Calculated properties

We ran r2SCAN ΔSCF on r2SCAN+rVV10 geometries on an N atom (in C4H12N2Si; bonded to 2 C and Si) of reacted SiH2(NMe2)2 (split into C4H12N2Si (on Ir and O), H (on O) and H (on Ir)) on p(2×2)-O/Ir(111) (0.25 ML, fcc hollow) (adsorbed at a surface density of 0.98 × 10¹⁴ per cm²) (remark: its lab check passed, but had no case like this; other products may be lower) and found that its core-level N 1s binding energy (from the Fermi level, calibrated to one measured line) is 398.22 eV.
When F on C's site next to vanadium (V, which isn't a vacancy) on Si's site in 4H-SiC (P63mc) (4H polytype, charge +2, spin 1, on the hexagonal site of C and the quasi-cubic site of Si, about C1 symmetry, nucleus: V with 3 C at 1.99 to 2.03 Å and 1 F at 2.06 Å, part of the defect and with the most spin) is calculated with HSE06 (remark: transition-metal guests' couplings missed their lab check; the orbital term is left out, and may be large), the isotropic ⁵¹V hyperfine coupling a is -80.7 MHz and the axial ⁵¹V hyperfine coupling b (A∥ = a + 2b) is 13.9 MHz.
We ran r2SCAN on N replacing As adjacent to O replacing As in ZB GaAs (charge +1, Cs symmetry, local vibrational mode: the highest of 6, mainly a stretch of Ga-N) and found that its harmonic wavenumber is 527 cm-1, its harmonic wavenumber (64-site cell, one k-point) is 515 cm-1 and its harmonic wavenumber (¹⁵N in place of ¹⁴N at the defect's N) is 511 cm-1.
When the reaction H(g) → H(surface) on initially bare rutile SnO2(110), after adsorbing 14.0 H per nm² (1.29 nm² cell) is calculated with RPBE//r2SCAN+rVV10 (remark: not checked against measurements; a rebuilt layer, which a real surface needn't reach; electrons probably enter the slab's conduction band, so it's sensitive to the cell and method; sensitive to the slab's thickness), the mean reaction energy (from zero up to this coverage) is -2.78 eV.
We ran HSE06-D3(BJ)//r2SCAN+rVV10 on the etch step (*Si)(*SiH)2SiCl + HF(g) → (*Si)(*SiH)SiClF + *SiH2 (HF breaking the Si-Si chain bond) on Si(110):H (1 H per top Si) (1.25 nm² slab model) (remark: its k-points omit Γ, so the gap may be too wide) and found that its theoretical gap of the thin slab with its surface states (before the step) is 2.51 eV, its highest occupied level of the slab (before the step, relative to vacuum) is -5.71 eV, its lowest unoccupied level of the slab (before the step, relative to vacuum) is -3.20 eV, its theoretical gap of the thin slab with its surface states (at the transition state) is 2.47 eV and its theoretical gap of the thin slab with its surface states (with the products adsorbed) is 2.47 eV.
We ran PBEsol ΔSCF on r2SCAN+rVV10 geometries on an F atom (bonded to C, and to Hf of the surface) of intact adsorbed hexafluoroacetylacetone (enol) on bare (001) surface of monoclinic HfO2 (adsorbed at a surface density of 0.95 × 10¹⁴ per cm²) (remark: its lab check passed, but had no case like this; the surface is metastable, as it has a lower form; at best metastable, as a reacted form is lower; a bond of the surface opens) and found that its core-level F 1s binding energy (from the vacuum level of the adsorbate-free surface, calibrated to one measured line) is 693.82 eV.
When a single Mo atom adsorbed at an A-type, square-microfaceted step of Al(111) is calculated with transition-state theory on PBEsol with r2SCAN+rVV10's prefactor (remark: the same calculation in r2SCAN+rVV10 missed its lab check on barriers; a lower site may have been missed; the adatom is metastable, as it's lower once it enters or rearranges the surface; the prefactor is assumed, and may be tenfold off), the rate per path of descending the step by exchange (25 °C) is 2.1e+07 s⁻¹, the rate per path of descending the step by exchange (100 °C) is 2.4e+08 s⁻¹, the rate per path of descending the step by exchange (250 °C) is 3.8e+09 s⁻¹ and the rate per path of descending the step by exchange (400 °C) is 1.8e+10 s⁻¹.
We ran a mean-field microkinetic model on optB88-vdW//rev-vdW-DF2 (worse than guessing on published processes) on three-step thermal Cu ALD (Cu(acac)2 → O2 → NH3) on Cu(111) (doses: 10 Pa for 2 s then 100 Pa for 10 s then 100 Pa for 10 s, with 5 s purges, acac: acetylacetonate) (remark: this model missed its lab check; the precursor already loosens a ligand as it lands; the model has no sink for the precursor's carbon, so any that stays limits growth; saturation is unsure, as dense layers rebuild the surface) and found that its lowest temperature of the ALD window (scanned from 50 to 400 °C) is 350 °C.
When P at the coincidence interface of Ir(111) with two sheets of graphene (one solute atom per 0.83 nm², matched at 13:16 surface cells, rotated by 13.9°, graphene strained by -0.5% and -0.5%) is calculated with r2SCAN+rVV10 (remark: the same calculation in r2SCAN missed its lab check; an idealized interface, with no sites tried inside the graphene), the Rice-Wang change in the work of separation per solute atom (negative if embrittling) (solute on the graphene fracture surface) is 4.46 eV and the change in the work of separation per area (solute on the graphene fracture surface) is 0.86 J/m².
When the insertion CuCl(g) + SiHCl(g) → Cu(SiHCl2)(g) is calculated with PBE0-D3(BJ)//ωB97X-D3(BJ) (remark: the same calculation in ωB97M-V missed its lab check on transition metals' reaction enthalpies), the reaction enthalpy at 298 K is -239.7 kJ/mol.
When the reaction Al* + F* + CH3SH(g) → Al(SCH3)* + HF(g) at a top Al atom (originally bonded to 3 F and 3 O) on fluorinated α-Al2O3(0001), with 10.2 F per nm² (in a rebuilt form of the surface, 1.37 nm² cell) is calculated with HSE06-D3(BJ)//r2SCAN+rVV10 (remark: not checked against measurements; the surface has many rebuilt forms, and lower ones may exist), the reaction energy of the ligand's uptake is -0.26 eV.
When a surface Ti atom (bonded to 5 O, and to Cl of the adsorbate; 1.6 Å below the adsorbate-free surface's top heavy atom; one of 2 alike) beside intact adsorbed SiCl4 on hydroxylated anatase TiO2(001) surface (4.7 terminal OH/nm²) (adsorbed at a surface density of 0.78 × 10¹⁴ per cm²) is calculated with HSE06 ΔSCF on r2SCAN+rVV10 geometries (remark: its lab check passed, but had no case like this; the real surface's full reconstruction is left out; less sure for a transition metal in a compound), the core-level Ti 2p3/2 binding-energy shift (relative to the substrate's own line) is -0.10 eV.
When the reaction Al-O + NH3 → Al-NH2 + H-O of one molecule with one Al-O bond in vitreous LaAlO3 (one site chosen for a low-lying TS, bond length 1.78 Å, attacked Al neighbors: 4 O, leaving O neighbors: 2 Al + 2 La, angles to the bond: 99°, 109°, 136°) is calculated with r2SCAN+rVV10 (remark: barely checked against measurements; a learned potential made the glass; other bonds change too; probably about 0.2 eV too low, to judge by coupled cluster on molecules; the search is unsure in glasses with a metal; includes a lasting rearrangement of the glass), the transition-state energy (relative to the free gas and the empty glass) is 0.47 eV.
When an O atom (bonded to 2 Ga and 1 Zn; 2.02 Å from the defect) at interstitial H (charge +1; as a hydroxyl; nearest metals Ga at 2.6 Å, In at 2.7 Å, In at 2.7 Å, Zn at 3.2 Å and Ga at 3.2 Å) in amorphous mixed oxide of indium, gallium and zinc in the atomic proportions 2:3:1 is calculated with LAK on r2SCAN geometries (remark: such values missed their lab check; a learned potential made the glass; includes a lasting rearrangement of the glass), the quadrupole coupling C_Q of ¹⁷O is 3.54 MHz.
When polar orthorhombic (Pca21) ZrO2 with Ga on 6.25% of the cation sites and compensating vacancies on 1.56% of the O sites (ε_xx = ε_yy = -3% referred to the polar phase's (001) plane, this phase's own lowest-energy orientation, one SQS realization, Zr30Ga2O63) is calculated with LDA (remark: not checked against measurements), the theoretical band gap (counting any defect levels) is 3.6 eV.
When La replacing Zr adjacent to N replacing O in ordered Hf0.5Zr0.5O2 (#7) (polar orthorhombic phase, Hf and Zr in alternate (001) planes, charge +2, on the O site with 2 Hf at 2.04 to 2.13 Å and 1 Zr at 2.17 Å, atom: N with 2 O at 1.47 to 1.48 Å, 2 Hf at 2.12 to 2.28 Å and 1 La at 3.20 Å, part of the defect) is calculated with r2SCAN ΔSCF (remark: such values missed their lab check), the core-level N 1s binding-energy shift (relative to N on O's site at charge -1) is 6.25 eV, the initial-state part of the N 1s shift (relative to N on O's site at charge -1) is 5.60 eV and the final-state (screening) part of the N 1s shift (relative to N on O's site at charge -1) is 0.65 eV.